First-principles data

Compound & System & Theory & Remark & Log10 of the rate constant of the reaction from the adsorbed state in s⁻¹ (250 °C) \\
\hline
clean tungsten (110) surface & reaction [C4H9S]* + Mo(PhEt)2 → [C4H9S]Mo(PhEt)* + PhEt (Mo(PhEt)2 = bis(ethylbenzene)molybdenum) at a full inhibitor layer of butanethiol (bound by BuSH → C4H9S* + ½ H2; 6.1 per nm²), less one molecule per cell,, cell footprint 1.48 nm², gas pressure set to 10 Pa & transition-state theory on optB88-vdW//r2SCAN+rVV10 & not checked against measurements; from a constrained structure, not a true saddle; the reference layer relaxed to a lower form; with estimated vibrations & -40.5 \\